Calculated properties

With DFT (PBEsol), we obtain for A15 Nb3Ir (ε_biax = +1% in the (001) plane) a density of states within about 0.2 eV of the Fermi level of 0.689 states/eV per atom, an energy relative to the unstrained cell of 5.165 meV/atom and a mean in-plane stress, positive in tension of 4.890 GPa.

With HSE06+D3(BJ), we obtain for Ti2TaS5Se (P3m1) a density of states within about 0.2 eV of the Fermi level of 0.235 states/eV per atom.

Calculations on MgIr2Sn2 (P-3m1) (+1.5% biaxial strain in the (11-20) plane, other dimensions held) with HSE06 hybrid DFT yield a density of states within about 0.2 eV of the Fermi level of 0.323 states/eV per atom, an energy relative to the unstrained cell of 9.030 meV/atom and a mean in-plane stress, positive in tension of 4.884 GPa.

Calculations on TiNbSnC (P-6m2) with r2SCAN meta-GGA yield a density of states within about 0.2 eV of the Fermi level of 0.576 states/eV per atom.